Simulation summary

## Rb₂MnTe₂ (space group C2/c), neutral V_Rb defect, 30-atom cell, from the pure elements
PET-OMat-S (machine-learned potential) results
formation energy: 1.8 eV

## ordered Ge₀.₀₆₂₅Si₀.₉₃₇₅ (space group Amm2), neutral V_Si defect (site 6 of 8), 32-atom cell, Si-rich
DFT-PBEsol results
formation energy: 3.4 eV

## TaSiC2 (space group P3m1), neutral Si vacancy, 36-atom cell, from the pure elements
PET-MAD-S 1.6 (machine-learned potential) results
formation energy: 2.6 eV

## Al₄TeSeS₂ (space group P3m1), neutral V_Al defect (site 2 of 4), 32-atom cell, from the pure elements
SevenNet-l3i5+D3(BJ) (machine-learned potential) results
formation energy: 3.5 eV

## CZTS (space group I4̄), neutral Snᵢ defect, 32-atom cell, from the pure elements
optB88-vdW results
remark: doubtful: it includes the strain energy of another functional's geometry
formation energy: 2.4 eV

## MgCu (space group P4mm), neutral Mg_Cu defect (13-fold site), 24-atom cell, Cu-rich
DFT-PBEsol results
formation energy: 0.3 eV

## ordered Hf₀.₅Ti₀.₅O₂ (space group Cm), neutral V_O defect (next to 3 Ti), 36-atom cell, from the pure elements
DFT-PBE results
formation energy: 4.8 eV

## NaBi (space group P4/mmm), neutral Bi vacancy, 32-atom cell, Bi-rich
DFT-PBE results
formation energy: 0.7 eV

## CdHg₂Se₃ (space group P3m1), neutral V_Hg defect (site 1 of 2), 24-atom cell, from the pure elements
SevenNet-l3i5 (machine-learned potential) results
formation energy: 1.4 eV

## BiTaS₄ (space group Cm), neutral V_Ta defect, 36-atom cell, from the pure elements
DFT (LDA) results
remark: doubtful: it includes the strain energy of another functional's geometry
formation energy: 4.8 eV

## NbWSe₂S₂ (space group P3m1), neutral V_Nb defect, 24-atom cell, from the pure elements
DFT-PBE results
remark: doubtful: it includes the strain energy of another functional's geometry
formation energy: 4.3 eV

## Hf3ZrN4 (space group Cm), neutral C interstitial, 40-atom cell, from the pure elements
DFT (LDA) results
remark: doubtful: it includes the strain energy of another functional's geometry
formation energy: 3.7 eV

## BP (space group I-4m2), neutral B vacancy, under +1.6% of biaxial strain in the (001) plane, 32-atom cell, P-rich
PET-OMat-S+D3(BJ) (machine-learned potential) results
formation energy: 3.1 eV

## WZrS₄ (space group P6̄m2), neutral Wᵢ defect, 24-atom cell, from the pure elements
vdW-DF results
remark: doubtful: it includes the strain energy of another functional's geometry
formation energy: 1.4 eV

## ordered Sb₂Te₂.₅Se₀.₅ (space group P1), neutral V_Te defect (site 1 of 5), 30-atom cell, from the pure elements
DFT (LDA) results
remark: doubtful: it includes the strain energy of another functional's geometry
formation energy: 1.4 eV

## ordered InSe₀.₇₅S₀.₂₅ (space group P3m1), neutral S_Se defect (site 3 of 3), 32-atom cell, from the pure elements
r²SCAN+D4 results
remark: doubtful: it includes the strain energy of another functional's geometry
formation energy: -0.2 eV

## InSb₃Te₆, neutral Te_Sb defect (site 1 of 3) in a sheet, 20-atom cell, from the pure elements
DFT-PBEsol results
formation energy: 0.8 eV

## In₄NPAs₂ (space group P1), neutral Oᵢ defect, 32-atom cell, from the pure elements
PBE+D3 results
remark: doubtful: it includes the strain energy of another functional's geometry
formation energy: -1.6 eV

## ordered MoSe₀.₅Te₁.₅ (space group P3m1), neutral V_Te defect (site 3 of 3), 24-atom cell, from the pure elements
DFT-r2SCAN results
remark: doubtful: it includes the strain energy of another functional's geometry
formation energy: 2.7 eV

## hafnium tritelluride, neutral V_Hf defect in a sheet, 32-atom cell, Hf-rich
DFT-PBE results
remark: doubtful: it includes the strain energy of another functional's geometry
formation energy: 3.8 eV

## HfMoS₃Te (space group P3m1), neutral V_S defect (site 3 of 3), 24-atom cell, from the pure elements
DFT-PBE results
remark: doubtful: it includes the strain energy of another functional's geometry
formation energy: 3.3 eV

## Ca₃SiO (space group Imma), neutral Oᵢ defect, 30-atom cell, from the pure elements
DFT-PBE results
remark: doubtful: it includes the strain energy of another functional's geometry
formation energy: -3.7 eV

## Tl₃Al₃P₃SbAs₂ (space group P31m), neutral V_Tl defect (next to 3 P and 1 Sb), 36-atom cell, from the pure elements
DFT-PBEsol results
formation energy: 2.9 eV

## delta-hafnium nitride, neutral V_N defect, 32-atom cell, N-rich
SevenNet-l3i5 (machine-learned potential) results
formation energy: 2.9 eV

## CsAlO2 (space group Fd-3m), neutral Al vacancy, 32-atom cell, from the pure elements
SevenNet-0 (machine-learned potential) results
formation energy: 12.3 eV

## gallium nitride, neutral Hᵢ defect, 36-atom cell, N-rich
DFT-PBEsol results
formation energy: 2.9 eV

## TiNbCN (space group P1̄), neutral V_N defect (next to 2 Nb and 4 Ti), 32-atom cell, from the pure elements
PET-OMAD-S (machine-learned potential) results
formation energy: 2.4 eV

## RuCuAl₄ (space group R3̄m), neutral V_Cu defect, 24-atom cell, from the pure elements
LAK results
remark: doubtful: it includes the strain energy of another functional's geometry
formation energy: 1.1 eV

## AgReO4 (space group I41/a), neutral Ag vacancy, 48-atom cell, from the pure elements
DFT-PBE results
formation energy: 1.3 eV

## Ga₂Al₂GeO₈ (space group C2/m), neutral V_O defect (next to 1 Ga and 2 Ge), 26-atom cell, from the pure elements
DFT-PBEsol results
formation energy: 4.5 eV

## Ga2NP (space group P3m1), neutral N interstitial, 36-atom cell, from the pure elements
DFT (LDA) results
remark: doubtful: it includes the strain energy of another functional's geometry
formation energy: 1.8 eV

## ordered Mg₀.₆₂₅Hg₀.₃₇₅ (space group P6₃/mcm), neutral V_Mg defect (8-fold site), 32-atom cell, Hg-rich
DFT-r2SCAN results
remark: doubtful
formation energy: 0.6 eV